Computed values

Task: estimate the DFT-r2SCAN result for orthorhombic In2MgRh (space group Cmcm).
Answer: nearest neighbours (Rh–In) 2.71 Å and nearest neighbours (Mg–Rh) 2.82 Å

Task: estimate the DFT-r2SCAN result for cubic LaPdRuY (space group F-43m).
Answer: nearest neighbours (La–Pd) 3.05 Å and nearest neighbours (Y–Ru) 3.05 Å

Q: What does DFT-r2SCAN give for tetragonal B2FeNb2Ru5 (space group P4/mbm)?
A: The nearest neighbours (Ru–B) is 2.16 Å, the nearest neighbours (Fe–Ru) is 2.56 Å and the nearest neighbours (Nb–B) is 2.59 Å.

Q: What does r2SCAN+rVV10 give for triclinic AgBr6Cs (space group P-1)?
A: The nearest neighbours (Br–Br) is 2.45 Å, the nearest neighbours (Ag–Br) is 2.47 Å and the nearest neighbours (Cs–Br) is 3.54 Å.

Q: What does DFT-r2SCAN give for MnAl3 (space group Pmmn)?
A: The nearest neighbours (Al–Al) is 2.62 Å and the nearest neighbours (Mn–Al) is 2.63 Å.

Task: estimate the DFT-r2SCAN result for orthorhombic Ca2Ge4PtRh (space group Amm2).
Answer: nearest neighbours (Rh–Ge) 2.54 Å, nearest neighbours (Pt–Ge) 2.58 Å, nearest neighbours (Ca–Pt) 2.96 Å and nearest neighbours (Ca–Rh) 2.96 Å

Q: What does r2SCAN+U give for tetragonal Cs4LaNp3O12 (space group I4/mmm)?
A: The nearest neighbours (Np–O) is 1.94 Å, the nearest neighbours (La–O) is 2.42 Å and the nearest neighbours (Cs–O) is 3.13 Å.

Q: What does DFT-r2SCAN give for monoclinic AlGa2Zr2 (space group C2/m)?
A: The nearest neighbours (Ga–Al) is 2.49 Å, the nearest neighbours (Ga–Ga) is 2.49 Å and the nearest neighbours (Zr–Ga) is 2.82 Å.

Task: estimate the DFT-r2SCAN result for Ba2Pd3CuGa4 (space group P-4m2).
Answer: nearest neighbours (Cu–Ga) 2.53 Å, nearest neighbours (Pd–Ga) 2.53 Å and nearest neighbours (Ba–Pd) 3.41 Å

Task: estimate the r2SCAN+rVV10 result for triclinic C30H26Co3O16 (space group P-1).
Answer: nearest neighbours (H–O) 0.97 Å, nearest neighbours (H–C) 1.08 Å, nearest neighbours (C–O) 1.23 Å, nearest neighbours (C–C) 1.38 Å and nearest neighbours (Co–O) 2.02 Å

Task: estimate the DFT-r2SCAN result for Ti12CuZn3 (space group P4/mmm).
Answer: nearest neighbours (Ti–Cu) 2.80 Å, nearest neighbours (Ti–Ti) 2.80 Å and nearest neighbours (Ti–Zn) 2.83 Å

Q: What does DFT-r2SCAN give for La3SnO3 (space group C2/m)?
A: The nearest neighbours (La–O) is 2.34 Å and the nearest neighbours (La–Sn) is 3.45 Å.